compound; symmetry; system; theory; remark; result
Sr; Im-3m, #229; -; PBE+D4; -; "DOS within ~0.4 eV of EF 1.289 states/eV per atom; elastic constant C11 11.98 GPa; elastic constant C12 11.95 GPa; elastic constant C44 10.28 GPa"
In2TeS; -; freestanding sheet; LAK; doubtful: it includes the strain energy of another functional's geometry; E_f -0.62 eV per atom
manganese phosphide (MnP); -; thin film exposing the (100) face, about 8 Å thick, with Te for the outermost P; GGA-PBE; -; "DOS within ~0.2 eV of EF 0.683 states/eV per atom; spin polarisation of the electronic states near the Fermi level -35.32 %; max. atomic spin moment ms 2.795 Bohr magnetons"
Cs2BaHfS4; P-3m1; -; WC; -; DOS within ~0.4 eV of EF 0.688 states/eV per atom
calcite-type AlBO3; -; P_{O} center, 16.7% P; mBJ; -; "calculated largest gap near EF 2.518 eV; calculated E_gap (HOMO-LUMO) 0.000 eV"
magnesium sulfide (MgS); P63mc, #186; (10-10)-oriented surface, 10.5 Å film; GGA-PBE; -; calculated Eg^dir 0.346 eV
In3GaSe2S2; P3m1, #156; neutral v_{Se} center (site 2 of 2), under +1.5% of biaxial strain in the (0001) plane, 32-atom cell, from the pure elements; r²SCAN+D3(BJ)-ATM; doubtful: it includes the strain energy of another functional's geometry; formation energy 2.53 eV
zirconium titanium oxide (ZrTiO4); Pmc21, #26; neutral v_{O} center (next to 2 Ti), 24-atom cell; GGA-PBE; -; "mean outward NN displacement Δr around the defect -0.014 Å; largest atomic shift in the host crystal 0.147 Å"